1. NbTaLi$_{2}$O$_{6}$ in R3: r2SCAN B/G 1.58, longitudinal sound velocity 6.17 km s⁻¹, v$_{t}$ 3.62 km s⁻¹, average speed of sound 4.01 km s⁻¹, θ$_{Debye}$ 545 K, minimum lattice thermal conductivity 1.6 W/(m·K)
2. Sn$_{3}$AgRh$_{4}$Sr$_{2}$ in P$\bar{4}$m2: r2SCAN Sr 4d PDOS at E$_{F}$ (states/eV/Sr atom) 0.30, Rh 4d PDOS at E$_{F}$ (states/eV/Rh atom) 0.41, Ag 4d PDOS at E$_{F}$ (states/eV/Ag atom) 0.089, Sn 5s PDOS at E$_{F}$ (states/eV/Sn atom) 0.046, Sn 5p PDOS at E$_{F}$ (states/eV/Sn atom) 0.37
3. β-Ga$_{2}$Se$_{3}$ in Cc: HSE06 calculated minimum direct energy gap 2.11 eV, calculated fundamental gap including spin–orbit effects 2.07 eV; vs measured: band gap 1.98 eV (β, 300 K, electrical), band gap 1.98 eV (β, 300 K, indirect, optical absorption)
4. Bi$_{2}$Y$_{3}$Se in P$\bar{3}$m1: r2SCAN+rVV10 absorption cross section per unit volume of a small sphere in water from 400 to 700 nm 13 μm²/μm³, absorption cross section per unit volume of a small sphere in water from 700 to 1350 nm 8.2 μm²/μm³
5. Ag$_{3}$P$_{2}$O$_{7}$ in Imma: r2SCAN VB1–VB2 splitting in the spin channel of the VBM 0.19 eV
6. In$_{5}$Ag$_{4}$Sr$_{2}$ in Fmmm: r2SCAN imaginary part of the interband dielectric function at 0.5 eV 114, imaginary part of the interband dielectric function at 0.75 eV 60, imaginary part of the interband dielectric function at 1 eV 48, imaginary part of the interband dielectric function at 1.25 eV 28, imaginary part of the interband dielectric function at 1.5 eV 20, imaginary part of the interband dielectric function at 2 eV 14
7. AlZn$_{2}$Ir in I4/mmm: r2SCAN unscreened plasma energy of the conduction electrons 5.97 eV, minimum unscreened ħω_p over polarizations 4.44 eV, ħω of the lowest plasmon 16.98 eV, solar absorptance of an opaque sample 48 %, visible light transmittance of a 10 nm film 31 %, hyperbolic bandwidth 0.12 eV
8. CuRhMo in Imm2: r2SCAN Mo 4d orbital occupancy per atom 5.3, centroid of the occupied Mo 4d PDOS (E$_{F}$ = 0) -2.94 eV, Rh 4d orbital occupancy per atom 8.2, centroid of the occupied Rh 4d PDOS (E$_{F}$ = 0) -3.23 eV, Cu 3d orbital occupancy per atom 9.6, centroid of the occupied Cu 3d PDOS (E$_{F}$ = 0) -3.42 eV